Q: What does transition-state theory on HSE06-D3(BJ)//r²SCAN+rVV10 give for the reaction O-Cu(dmap)* + H2O → O-Cu(OH)* + Hdmap (co-reactant's ligand exchange; following O-H* + Cu(dmap)2 → O-Cu(dmap)* + Hdmap; the grafted Cu is bonded to one O and one OH of the surface; dmap = 1-dimethylamino-2-propoxo) on α-cristobalite SiO2(101) with 4.9 single silanols per nm² (1.63 nm² cell) (remark: r2SCAN+rVV10 missed its lab check on barriers; the products lie above the transition state; the reference surface relaxed to a lower form)?
A: The log10 r (r in s⁻¹ per free site), from the gas phase at 1 Torr and 100 °C is -1.6, the log10 r (r in s⁻¹ per free site), from the gas phase at 1 Torr and 200 °C is -0.9, the log10 r (r in s⁻¹ per free site), from the gas phase at 1 Torr and 300 °C is -0.4, the log10 r (r in s⁻¹ per free site), from the gas phase at 1 Torr and 400 °C is 0.0, the lg(k/s⁻¹), adsorbed state → TS, at 100 °C is 0.7 and the lg(k/s⁻¹), adsorbed state → TS, at 200 °C is 3.3.

Q: What does transition-state theory on HSE06-D3(BJ)//r²SCAN+rVV10 with a CCSD(T) cluster correction give for the etch step (*Si)2(*SiI)SiI + HF(g) → (*Si)2(*SiI)SiF + HI(g) (HF replacing I) on Si(100)-(2×1), with one I on each dimer atom (1.18 nm² cell) (remark: r2SCAN+rVV10 missed its lab check on barriers; includes the strain of a crowded layer)?
A: The log₁₀ of the barrier-crossing rate (s⁻¹ per free site) from the gas phase at 25 °C and 1 Torr is -18.5, the log₁₀ of the barrier-crossing rate (s⁻¹ per free site) from the gas phase at 250 °C and 1 Torr is -9.4, the log₁₀ of the barrier-crossing rate (s⁻¹ per free site) from the gas phase at 600 °C and 1 Torr is -4.4, the log₁₀[k(25 °C)/s⁻¹] for reaction from the adsorbed complex is -12.5 and the log₁₀[k(250 °C)/s⁻¹] for reaction from the adsorbed complex is -2.3.